a-Ga40O60, interstitial copper atom by HSE06 (remark: this method missed its lab check; a learned potential made the glass) -> standard deviation of the vertical +2 → +1 trap level above the valence band edge, taken over sites 0.37 eV, standard deviation of the vertical +1 → +2 trap level above the valence band edge, taken over sites 0.31 eV, standard deviation of the vertical -1 → 0 trap level above the valence band edge, taken over sites 0.55 eV
a-Ge14Se47Te39 by r2SCAN+rVV10 (remark: a learned potential made the glass) -> volumetric mass density 4.89 g/cm³
amorphous Ga68In25Zn7 oxide by r2SCAN with HSE06's shift (remark: a learned potential made the glass) -> index of refraction at 633 nm 1.945
a-Ge11Se66Te23 by r2SCAN+rVV10 (remark: a learned potential made the glass) -> static relative permittivity 16.9